DFT results

We ran MACE-MPA-0 (machine-learned potential) on Zr4C2TeSe in P-6m2 and found that its lowest optical-branch frequency at the BZ center (negative for an imaginary mode) is 79.75 1/cm.